DFT results

Ag8 Cd1 Ga6 Mg16 Pb1 S32 (#111) was studied in HSE06, where its mean atomic volume equals 22.7 A^3/atom.
Ge2 N4 Ti3 (#164) was studied in r2SCAN, where its mean atomic volume equals 13.3 A^3/atom.
Within r2SCAN+rVV10, Cs1 Nb3 Sb4 Sn1 (#191) is found to have a mean atomic volume of 29.5 A^3/atom.
Al3 B2 Fe5 (#127) was studied in r2SCAN, where its mean atomic volume equals 10.7 A^3/atom.
Within r2SCAN, Cd1 O4 Sr3 (#217) is found to have a mean atomic volume of 16.0 A^3/atom.
Ra(NO3)2 (P21/m) was studied in r2SCAN+rVV10, where its mean atomic volume equals 15.4 A^3/atom.
Within r2SCAN+rVV10, Al2 Mg1 Te4 (#121) is found to have a mean atomic volume of 31.9 A^3/atom.
Within r2SCAN, CuAu5 (Imm2) is found to have a mean atomic volume of 17.1 A^3/atom.
Within r2SCAN+rVV10, Ba1 Hf9 N12 (#12) is found to have a mean atomic volume of 14.5 A^3/atom.
Mo2 O11 V2 (#2) was studied in r2SCAN, where its mean atomic volume equals 13.4 A^3/atom.
Within r2SCAN, Cd2HfSiO6 (P21/c) is found to have a mean atomic volume of 10.7 A^3/atom.
Within r2SCAN, Co1 Sn2 Y3 Zr3 (#189) is found to have a mean atomic volume of 24.7 A^3/atom.
Al15 Lu17 O48 (#2) was studied in HSEsol, where its mean atomic volume equals 9.9 A^3/atom.
O4 Sn3 Sr1 (#190) was studied in HSE06, where its mean atomic volume equals 18.2 A^3/atom.
Within r2SCAN+D4, Cl1 Sb1 Se1 (#156) is found to have a mean atomic volume of 28.4 A^3/atom.
K2Cu6P5 (I4/mmm) was studied in r2SCAN, where its mean atomic volume equals 17.9 A^3/atom.
Within r2SCAN, Br4 Li2 Sr1 (#91) is found to have a mean atomic volume of 29.2 A^3/atom.
Within HSEsol, In17 Nb1 S36 Sb6 (#6) is found to have a mean atomic volume of 23.1 A^3/atom.
As1 Ge3 Ni1 Pd3 (#6) was studied in r2SCAN, where its mean atomic volume equals 15.7 A^3/atom.
TaNi2Ru (Cmcm) was studied in r2SCAN, where its mean atomic volume equals 12.9 A^3/atom.
Cu1 Pt1 Rb1 S3 (#162) was studied in r2SCAN, where its mean atomic volume equals 22.1 A^3/atom.
As1 Mo3 Ta1 W10 (#129) was studied in r2SCAN, where its mean atomic volume equals 16.0 A^3/atom.
Mo2 O8 Pd1 (#58) was studied in HSE06, where its mean atomic volume equals 16.0 A^3/atom.
Within r2SCAN, Ga2 Ge7 Mo6 (#148) is found to have a mean atomic volume of 17.1 A^3/atom.